DFT results

## H-terminated Si(111) (one H per surface Si atom), etch step (*Si)3Si• + CH2F2(g) → (*Si)3SiF + CH2F(g) (the dangling bond taking F from CH2F2), periodic slab with a lateral area of 1.15 nm²
r²SCAN+rVV10 results
change in the cell's outward dipole (at the transition state, from the surface before the step): 0.34 e Å
Hirshfeld charge of the reacting Si atom (at the transition state): 0.07 e
Hirshfeld charge of the reacting C atom (at the transition state): 0.12 e
Hirshfeld charge of the reacting F atom (at the transition state): -0.14 e
change in the cell's outward dipole (after the step, with any gaseous product gone, from the surface before the step): -0.13 e Å